formula  symmetry  functional  result
As₂InKO₇  P-1  r2SCAN+SOC  spin-orbit-induced spin splitting in the valence band 0.00 meV; valence-band spin-splitting strength α_v 0.00 eV Å; CB spin splitting 0.00 meV; SOC-induced spin-splitting parameter α (conduction band) 0.00 eV Å
CaN₆Y₃Zr₂  C2/m  r2SCAN  electronic DOS at the Fermi energy 0.14 per eV per atom